Q: What does PBEsol on r²SCAN+rVV10 geometries give for a freestanding HfO2 membrane with (001) faces and 6 cation layers, derived from the tetragonal P42/nmc polymorph (indexed on a 3.6 × 3.6 × 5.2 Å cell, with 3 H2O taken up on each face per 25 Å² cell) (remark: not checked against measurements; the film left that phase as it relaxed, and what it became depends on the search)?
A: The slab energy in excess of the bulk crystal and free H2O at 0 K, divided by the total area of both surfaces is -0.846 J/m^2 and the relative energy ΔE taking the bulk m-phase (P21/c) and isolated H2O at 0 K as zero is -88.9 meV per cation.

Task: estimate the r²SCAN+rVV10 result for one Bi atom on defect-free freestanding single-layer GaSe (where it lands).
Answer: atoms-in-molecules (AIM) charge on Bi 0.06 e, Hirshfeld magnetic moment of Bi 2.68 μB, total magnetic moment 3 μB and nearest-neighbour Bi–Se distance 3.77 Å

Q: What does r²SCAN+rVV10 give for an antipolar Pbca ZrO2 (100) slab in vacuum (6 cation layers) (indexed on a 10.1 × 5.3 × 5.1 Å cell, with 4 H2O taken up on each face per 27 Å² cell) (remark: not checked against measurements)?
A: The mean Bader charge of the cations in cation layer 1, counted inward from the surface and averaged over the two faces is 2.69 e, the mean Bader charge of the cations in cation layer 2, counted inward from the surface and averaged over the two faces is 2.68 e and the mean Bader charge of the cations in cation layer 3, counted inward from the surface and averaged over the two faces is 2.68 e.

Q: What does optB88-vdW on rev-vdW-DF2 geometries give for an ordered monolayer of the phosphonic acid C6H7O3P (R-PO(OH)2 → RPO3* + H2, R = phenyl) on clean W(110) (3.54 molecules per nm², 1 per cell) (remark: this kind of calculation missed its lab check; such changes were mostly too negative; noisy by about 0.05 eV)?
A: The work function difference (coated minus uncoated) is -1.77 eV.